DFT results

## In4P3Sb in R3m, neutral P-on-Sb antisite, 32-atom cell, from the pure elements
HSE06 results
remark: doubtful: it includes the strain energy of another functional's geometry
formation enthalpy: -0.50 eV

## Y8NSe3S3 in R-3m, No. 166, neutral point defect V_Y (5-fold site), 30-atom supercell, referenced to the pure elements
LDA results
remark: doubtful: it includes the strain energy of another functional's geometry
formation enthalpy: 2.30 eV

## Sr4GeS5 in I4, No. 79, neutral point defect V_Ge, 40-atom supercell, referenced to the pure elements
revTPSS results
remark: doubtful: it includes the strain energy of another functional's geometry
formation enthalpy: 1.64 eV

## Sc3SiC in Pm-3m, neutral Sc vacancy, 40-atom cell, from the pure elements
r2SCAN results
formation enthalpy: 2.45 eV

## Sr2Pd5P2 in P4/mmm, No. 123, neutral point defect V_Pd (12-fold site), 36-atom supercell, referenced to the pure elements
PBEsol results
formation enthalpy: 1.02 eV

## BaSr2Ca4 in P3m1, No. 156, neutral point defect Sr_Ba, 28-atom supercell, referenced to the pure elements
PBEsol results
formation enthalpy: -0.04 eV

## Au2Zn2Al in P2/c, No. 13, neutral point defect V_Zn (12-fold site), 30-atom supercell, referenced to the pure elements
r2SCAN results
remark: doubtful
formation enthalpy: 0.82 eV

## CuSbSnS4 in Imma, No. 74, neutral point defect S_i, 28-atom supercell, referenced to the pure elements
rMS-RPBEl results
remark: doubtful: it includes the strain energy of another functional's geometry
formation enthalpy: 1.43 eV